Calculated properties

| formula | symmetry | functional | result | measured |
|---|---|---|---|---|
| Ta₃SiC₂ | #194 | r²SCAN | Fermi-level DOS including spin-orbit effects 0.48 per eV per atom; spin-orbit-corrected cohesive energy E_coh 7.65 eV per atom | - |
| Nd2Te5 | Cmcm | r2SCAN+rVV10 | Fermi-level DOS including spin-orbit effects 0.17 per eV per atom | - |
| HgAg₂GeSe₄ | #121 | r2SCAN+rVV10 | Fermi-level DOS including spin-orbit effects 0.00 per eV per atom | - |
| GaIr₂Sr₂Ge | #99 | r²SCAN | Fermi-level DOS including spin-orbit effects 0.49 per eV per atom | - |
| Sc₂GeI₂ | #166 | r2SCAN+rVV10 | Fermi-level DOS including spin-orbit effects 0.03 per eV per atom | - |
| ordered W₀.₅Mo₀.₅Te₂ | #8 | r2SCAN+rVV10 | Fermi-level DOS including spin-orbit effects 0.17 per eV per atom | - |
| Ba2TaO4 | I4/mmm | r²SCAN | Fermi-level DOS including spin-orbit effects 0.30 per eV per atom | - |
| 4Hb-TaSe₂ | - | r2SCAN+rVV10 | Fermi-level DOS including spin-orbit effects 0.47 per eV per atom | - |
| CoWP | #62 | r²SCAN | Fermi-level DOS including spin-orbit effects 0.39 per eV per atom; spin-orbit-corrected cohesive energy E_coh 5.55 eV per atom | - |
| Ti₂HfC₂ | #166 | r²SCAN | Fermi-level DOS including spin-orbit effects 0.56 per eV per atom; spin-orbit-corrected cohesive energy E_coh 6.95 eV per atom | - |
| HfCuGe2 | P4/nmm | r²SCAN | Fermi-level DOS including spin-orbit effects 0.36 per eV per atom | - |
| TaS₂ | #166 | r2SCAN+rVV10 | Fermi-level DOS including spin-orbit effects 0.51 per eV per atom; spin-orbit-corrected cohesive energy E_coh 5.84 eV per atom | TaS2 (phase not stated): cohesive energy 5.87 eV per atom |